First-principles data

orthorhombic VCr$_2$BaO$_6$ (space group Cmc2$_1$) | r²SCAN+U | bulk modulus B$_0$: 108 GPa
triclinic NbTa$_3$CaSrSi$_8$O$_{28}$ (space group P1) | r2SCAN | bulk modulus B$_0$: 81 GPa
stannite ZnAg$_2$SiSe$_4$ | r2SCAN | bulk modulus B$_0$: 58 GPa
tetragonal Be$_4$CuO$_5$ (space group P$\bar{4}$m2) | r²SCAN+U | bulk modulus B$_0$: 213 GPa
orthorhombic W$_2$Cu$_4$BiTlO$_{12}$ (space group P2$_1$2$_1$2$_1$) | r²SCAN+U | bulk modulus B$_0$: 50 GPa
monoclinic In$_2$TlRbTeSe$_3$ (space group C2) | r²SCAN+rVV10 | bulk modulus B$_0$: 26 GPa
cubic Co$_3$Si$_8$ (space group Pm$\bar{3}$m) | r2SCAN | bulk modulus B$_0$: 158 GPa
orthorhombic BeMgLiBC$_2$ (space group Pmma) | r2SCAN | bulk modulus B$_0$: 145 GPa
orthorhombic Cd$_2$HgSeS$_2$ (space group Imm2) | r²SCAN+rVV10 | bulk modulus B$_0$: 59 GPa
Mg4CdS5 (space group R-3m) | r2SCAN | bulk modulus B$_0$: 80 GPa
rhombohedral Nb$_2$TiMgBa$_4$O$_{12}$ (space group R$\bar{3}$m) | r2SCAN | bulk modulus B$_0$: 151 GPa
Cu2Ta2Nb2O11 (space group C2/c) | r²SCAN+U | bulk modulus B$_0$: 183 GPa
trigonal Sc$_3$SiSe$_2$ (space group P$\bar{3}$m1) | r2SCAN | bulk modulus B$_0$: 80 GPa
orthorhombic InZnEu (space group Pnma) | r2SCAN | bulk modulus B$_0$: 47 GPa
Ni6GeSi (space group Fm-3m) | r2SCAN | bulk modulus B$_0$: 228 GPa
orthorhombic Fe$_2$MnO$_5$ (space group Cmcm) | r²SCAN+U | bulk modulus B$_0$: 188 GPa
rhombohedral In$_4$LiP$_3$TeS (space group R3m) | r²SCAN+rVV10 | bulk modulus B$_0$: 43 GPa
orthorhombic Al$_2$Ca$_2$SrGe$_2$ (space group Immm) | r2SCAN | bulk modulus B$_0$: 49 GPa
tetragonal Al$_2$CaO$_4$ (space group I$\bar{4}$) | r2SCAN | bulk modulus B$_0$: 79 GPa
orthorhombic MnPbSBr$_2$ (space group Cmcm) | r²SCAN+U+rVV10 | bulk modulus B$_0$: 36 GPa
orthorhombic AlScN$_2$ (space group Pmc2$_1$) | r2SCAN | bulk modulus B$_0$: 159 GPa
monoclinic Sn$_2$TeSe (space group P2$_1$) | r²SCAN+rVV10 | bulk modulus B$_0$: 27 GPa
monoclinic TaTiO$_4$ (space group Pc) | r²SCAN+U | bulk modulus B$_0$: 206 GPa
cubic Be$_4$FeGe (space group F$\bar{4}$3m) | r2SCAN | bulk modulus B$_0$: 161 GPa
monoclinic Cd$_2$Mg$_2$Te$_3$Se (space group C2) | r²SCAN+rVV10 | bulk modulus B$_0$: 43 GPa
KMoAs (space group P63/m) | r2SCAN | bulk modulus B$_0$: 26 GPa
cubic Sc$_2$ZnS$_4$ (space group Fd$\bar{3}$m) | r2SCAN | bulk modulus B$_0$: 82 GPa
hexagonal BeLiSb (space group P6$_3$mc) | r²SCAN+rVV10 | bulk modulus B$_0$: 60 GPa
triclinic Na$_4$Li$_2$Fe$_3$P$_4$O$_{16}$ (space group P$\bar{1}$) | r²SCAN+U | bulk modulus B$_0$: 79 GPa
SnWMo2O8 (space group C2/m) | r2SCAN | bulk modulus B$_0$: 204 GPa
trigonal AlLiCs$_2$Cl$_6$ (space group P$\bar{3}$m1) | r²SCAN+rVV10 | bulk modulus B$_0$: 20 GPa
β-RhLiO$_2$ | r2SCAN | bulk modulus B$_0$: 133 GPa